Calculated properties

a bilayer of SnSSe (Se-Sn-S from the bottom) on SnSe2 in AbC CbA stacking, sites lettered from the bottom, anions in capitals, strained to a common lattice by rev-vdW-DF2 (remark: not checked against measurements; sensitive to the choice of valence shells) -> energy relative to AbC AcB stacking 102.42 meV per unit cell, interlayer spacing between the facing atomic planes 3.805 Å